{"formula": "barium calcium germanide (BaCa3Ge2)", "sg": "Pmc21", "case": "(110) surface plane, 8.6 Å film", "xc": "LDA", "valence band maximum below the vacuum level [eV]": 2.63}
{"formula": "(001) intermetallic AgCu3 surface", "sg": "Imma", "case": "14.8 Å film", "xc": "r²SCAN+D3(BJ)-ATM+SOC", "remark": "doubtful: it includes the strain energy of another functional's geometry", "surface energy σ [J m-2]": 1.36}
{"formula": "calcium cobalt nickel nitride (Ca2CoNiN2)", "sg": "P42/mnm", "xc": "r2SCAN", "density of states within about 0.4 eV of the Fermi energy [states/eV per atom]": 0.350, "spin polarization near the Fermi level [%]": 46.82, "largest single-site spin moment (m_max) [μB]": 1.262}
{"formula": "SbSeCl", "sg": "C2/m", "case": "2D slab, 4 layers", "xc": "r²SCAN+D3(BJ)-ATM", "direction-averaged hole mass mh (harmonic mean) [mₑ]": 0.607}
{"formula": "hafnium zirconium tantalum selenide (HfZrTa2Se8)", "case": "V_{Se}^0 (next to 2 Hf and 1 Ta) in a sheet, 36-atom cell, from the pure elements", "xc": "MACE-MPA-0 (machine-learned potential)", "formation energy [eV]": 2.57}
{"formula": "intermetallic WNi2Pt4Cu5", "sg": "Cm", "xc": "PBEsol", "average volume per atom [Å3/atom]": 12.9}
{"formula": "Ge2Si3C3", "sg": "Amm2", "xc": "SOGGA", "density of states within about 0.4 eV of the Fermi energy [states/eV per atom]": 0.123}
{"formula": "(010) CuGe2As3 surface", "sg": "Imm2", "case": "5.9 Å film", "xc": "r²SCAN+SOC", "WF [eV]": 5.01}